LaAuS2 [C2/m], point defect Hf_La, 1 of 9 replaced by HSE06 => theoretical largest spacing between adjacent energy levels near the Fermi level 2.089 eV, theoretical energy separation between the highest filled and lowest empty states 0.000 eV
Sb2Se2Te [R-3m], point defect As_Se, 1 of 14 replaced by HSE06+D3(BJ) (remark: doubtful: the k-mesh, or the interpolation on it, may be too coarse) => theoretical largest spacing between adjacent energy levels near the Fermi level 0.578 eV
SrCrF5 [C2/c], neutral point defect F_i, supercell of 28 atoms by r²SCANh => theoretical largest spacing between adjacent energy levels near the Fermi level 2.606 eV, theoretical energy separation between the highest filled and lowest empty states 0.494 eV, total spin moment per cell 11 μB, maximum atom-resolved spin moment 2.538 μB
Ba3W2O9 [R-3c] by HSE06 => theoretical largest spacing between adjacent energy levels near the Fermi level 5.028 eV, theoretical energy separation between the highest filled and lowest empty states 5.028 eV
ScInO3 [R3], neutral point defect V_O (site 1 of 2), supercell of 40 atoms by DD-r²SCANH => theoretical largest spacing between adjacent energy levels near the Fermi level 3.697 eV, theoretical energy separation between the highest filled and lowest empty states 3.697 eV
LiSrBi [Pnma], point defect Ba_Sr, 1 of 8 replaced by PBEsol => theoretical largest spacing between adjacent energy levels near the Fermi level 0.503 eV, theoretical energy separation between the highest filled and lowest empty states 0.503 eV
Ga7Te10 [R32], point defect Ge_Te (site 1 of 5), 1 of 20 replaced by evGW0@r²SCAN => theoretical largest spacing between adjacent energy levels near the Fermi level 1.022 eV
ordered Ga0.25Al0.75As [I-42m] by WC => theoretical largest spacing between adjacent energy levels near the Fermi level 1.343 eV, theoretical energy separation between the highest filled and lowest empty states 1.343 eV; vs lab value: Ga0.25Al0.75As (alloy, F-43m): band gap 2.0 eV (300 K, indirect, Schottky barrier photoresponse)
TiSn4S2Se8 [P3m1], neutral Se-on-S antisite (site 1 of 2), 60-atom cell by HSE06+D3(BJ) (remark: doubtful: the cells may differ in a second way, such as a distortion that only some of them made, so their differences needn't come from the stated change) => theoretical largest spacing between adjacent energy levels near the Fermi level 0.828 eV, theoretical energy separation between the highest filled and lowest empty states 0.828 eV
Pb7Se3Te4 [Cm], neutral point defect H_i, supercell of 42 atoms by HSE06 => theoretical largest spacing between adjacent energy levels near the Fermi level 0.983 eV, theoretical energy separation between the highest filled and lowest empty states 0.000 eV
Al3P2As [P-4m2], neutral point defect As_Al (site 2 of 4), supercell of 48 atoms by r2SCAN => theoretical largest spacing between adjacent energy levels near the Fermi level 0.396 eV, theoretical energy separation between the highest filled and lowest empty states 0.000 eV
Bi2Se2Te, sheet by HSE06 => theoretical largest spacing between adjacent energy levels near the Fermi level 1.484 eV, theoretical energy separation between the highest filled and lowest empty states 1.484 eV